{"formula": "a-SiO2 with 1.4 free OH/nm²", "case": "ligand transfer O* + BBr3 → O-BBr2* + Br*, which hands Br to a top Si atom (originally bonded to 4 O), surface unit cell of 1.45 nm²", "xc": "r2SCAN+rVV10", "remark": "not checked against measurements; one patch of a glass that a learned potential made; the site is in a strained three-membered ring; the surface is metastable, as it has a lower form", "pre-reaction adsorption energy, negative for a bound state [eV]": -0.59, "reaction energy referenced to the separated reactants [eV]": -1.98}
{"formula": "atomic Si adsorbed on ferromagnetic Ni(100)", "case": "1.8 Si atoms per nm², energetically preferred site", "xc": "rev-vdW-DF2", "smallest of the three silicon vibration frequencies in the rigid-lattice approximation [cm⁻¹]": 260, "middle of three vibrational eigenfrequencies with only the Si atom free to move [cm⁻¹]": 263, "Si vib. freq. (fixed host, max. of 3 modes) [cm⁻¹]": 283}
{"formula": "ordered ZnSe0.25S0.75", "sg": "#215", "case": "B incorporated on the Se sublattice (B_Se), ordered compound, μi set to the pure elements", "xc": "HSE06", "remark": "not checked against measurements", "energy of defect formation with the Fermi level at the gap centre [eV]": 6.05, "defect charge state q (EF at midgap) [e]": -1, "energy of formation for net charge +3 with the electron chemical potential at the VBM [eV]": 2.81, "energy of formation for net charge +1 with the electron chemical potential at the VBM [eV]": 5.09, "energy of formation for net charge -1 with the electron chemical potential at the VBM [eV]": 7.57, "energy of formation for net charge -2 with the electron chemical potential at the VBM [eV]": 9.96}
{"formula": "amorphous In-Ga-Zn oxide (In:Ga:Zn = 3:1:1)", "case": "O atom (bonded to 2 In and 1 Ga; 2.75 Å from the defect) at an O vacancy with one H 3.6 Å away (charge -1; as H on metal; the missing O was bonded to 3 In; the metals nearest to the vacant site are Ga at 1.7 Å, In at 1.7 Å, In at 2.3 Å, In at 3.1 Å and In at 3.1 Å)", "xc": "r2SCAN", "remark": "such values missed their lab check; a learned potential made the glass; it may ionize in a larger cell; metals trap two of the electrons, and in HSE06 such forms are almost never as stable as charge +1", "¹⁷O quadrupolar coupling constant C_Q [MHz]": 5.04, "quadrupolar asymmetry parameter ηQ": 0.08}
{"formula": "a-GaZnO (Ga:Zn = 2:1)", "case": "O atom (bonded to 3 Ga; 2.48 Å from the defect) at an O vacancy (charge +2; the missing O was bonded to 2 Ga and 1 Zn; nearest metals Ga at 2.3 Å, Zn at 2.3 Å, Ga at 2.4 Å, Ga at 3.1 Å and Ga at 3.4 Å)", "xc": "r2SCAN", "remark": "not checked against measurements; a learned potential made the glass; without the cell's charged background, about 0.2 eV higher per unit of positive charge; with the core hole its sign may differ", "O 1s BE shift (initial state only) vs. mean O BE of the defect-free film [eV]": 1.10, "defect-induced initial-state shift in the O 1s binding energy of the same atom [eV]": 1.07}
{"formula": "Li-doped, O-deficient tetragonal Hf0.5Zr0.5O2 (P42/nmc) with Li on 6.25% of cation sites and compensating vacancies on 4.69% of O sites", "case": "cell and ions relaxed to zero stress, single Hf15Zr15Li2O61 SQS cell", "xc": "HSE06", "remark": "the same calculation in r2SCAN+rVV10 missed its lab check; the tetragonal cell is distorted, and is tetragonal only on average; the cell is held, and may deform if free; nearer to cubic than to tetragonal", "mean static dielectric constant at fixed strain": 38.1, "lowest principal low-frequency permittivity at constant strain, electronic plus ionic": 30.4, "intermediate principal component of the static permittivity tensor (clamped)": 34.3, "largest principal static dielectric constant at fixed strain": 49.7}
{"formula": "Ta2N", "sg": "#162", "case": "Ga incorporated on the N sublattice (Ga_N), most stable of the symmetry-inequivalent sites", "xc": "PBEsol on r2SCAN geometries", "remark": "not checked against measurements", "defect formation energy of dissolved Ga, chemical potentials set by bulk Ga and N2 [eV]": 6.67}
{"formula": "the reaction SiI2* → SiI* + I* on Si-terminated TaSi2(10-12) precovered with 15.7 Si per nm²", "case": "1.53 nm² cell", "xc": "rev-vdW-DF2", "remark": "not checked against measurements; the surface itself rearranges; the layer rearranges into a lower form than its reference; the layer is metastable", "reaction energy relative to isolated adsorbed species, without coadsorbate interactions [eV]": -0.28}
{"formula": "ZrN", "sg": "#225", "case": "one-dimensional strain normal to (100), laterally clamped", "xc": "r2SCAN", "length of the most stretched Zr–N bond at 0% tensile strain [Å]": 2.293, "length of the most stretched Zr–N bond at 1.2% tensile strain [Å]": 2.321, "length of the most stretched Zr–N bond at 3% tensile strain [Å]": 2.362, "length of the most stretched Zr–N bond at 6% tensile strain [Å]": 2.431, "length of the most stretched Zr–N bond at 9% tensile strain [Å]": 2.499}
{"formula": "Ru", "sg": "#194", "case": "randomly placed Ar atoms on Ru sites, 3.1 defects per 100 lattice sites, static lattice, directionally averaged", "xc": "PBEsol + Kubo-Greenwood", "residual resistivity ρ0 [μΩ cm]": 32.7, "residual resistivity per unit defect concentration [μΩ cm per % of sites]": 10}
{"formula": "W–N bond cleavage in WO2(OH)-NHWO2OH (a cluster model of the oxidized tungsten nitride surface) by F⁻ in aqueous solution", "case": "plus 3 explicit H2O, etchant conc. 1 M, route beginning with attachment of the incoming group to the metal", "xc": "r2SCAN-D4/SMD//B3LYP-D4", "remark": "this method missed its lab check; includes the metal's uptake of water; the metal may hold too few waters; forms with a further bridge, which can be much lower, were left out", "Gibbs free energy of the reactant complex relative to the separated reactants at 25 °C [kJ/mol]": -67.3, "activation free energy ΔG‡ from the isolated reactants to TS1 at 25 °C (H transfer with formation of the W-F bond) [kJ/mol]": -49.7, "Gibbs free energy of the intermediate (bond intact, new non-water ligand on the metal) relative to the separated reactants at 25 °C [kJ/mol]": -94.8, "G_rel(TS2) at 25 °C (W–N bond rupture, isolated reactants = 0) [kJ/mol]": -73.4, "ΔGPC relative to isolated reactants (T = 25 °C) [kJ/mol]": -133.7}
{"formula": "bilayer of MoSSe (Se-Mo-S from the bottom) on MoSSe (S-Mo-Se from the bottom) sliding from AbA BcB to AbA CaC stacking", "case": "biaxial strain of +4%, stacking sequence read from the bottom up, capital letters denote anions", "xc": "r2SCAN+rVV10", "remark": "not checked against measurements", "area-normalized sliding barrier [meV/Å^2]": 1.641, "maximum interlayer shear stress [MPa]": 426, "C11 (2D, monolayer) [N/m]": 99.2, "C12 (2D, monolayer) [N/m]": 24.8}
{"formula": "CH3C(O)CHCCH2 adsorbed on Al/Ru-terminated RuAl(110)", "xc": "detailed balance with unit sticking on RPBE//rev-vdW-DF2", "remark": "the same calculation in rev-vdW-DF2 missed its lab check on binding energies", "log10 of the rate constant for desorption in s⁻¹ at 200 °C": 1.6, "log10 of the rate constant for desorption in s⁻¹ at 300 °C": 4.7, "log10 of the rate constant for desorption in s⁻¹ at 400 °C": 6.9}
{"formula": "one N2 molecule on unsupported graphene with a divacancy whose 4 dangling-bond sites are occupied by N in place of C", "xc": "r2SCAN+rVV10", "remark": "r2SCAN+rVV10 missed its lab check on the few such cases measured; the gas bonds to the opening on its way, and may stay there; the molecule splits and forms again on the way", "permeation TS energy (gas-phase reference) [eV]": 5.29, "permeation barrier from the physisorbed state [eV]": 5.46}
{"formula": "Cl transfer from adsorbed SiClCH2CHCH2 to the Ni/Si-terminated NiSi(010) surface (unit cell with b < a < c) to give SiCH2CHCH2* and Cl*", "xc": "harmonic transition-state theory on optB88-vdW//rev-vdW-DF2", "remark": "the same calculation in rev-vdW-DF2 missed its lab check on barriers", "log10(k1/s⁻¹), forward step, T = 200 °C": 8.8, "log10(k1/s⁻¹), forward step, T = 300 °C": 9.5, "log10(k1/s⁻¹), forward step, T = 400 °C": 9.9, "log10(k_rev/s⁻¹) at 300 °C, per site at unit coverages": 10.2}
{"formula": "gas-phase dissociation TaCl3(OH)⁻ → TaCl2(OH)⁻ (rearranged) + Cl", "xc": "ωB97M-V//ωB97X-D3(BJ)", "remark": "not checked against measurements; spin-contaminated", "dissociation energy D_0 [eV]": 4.99}